LDA gives ordered Cs0.25Rb0.75Au [Im-3m, #229] a compression modulus of 22 GPa.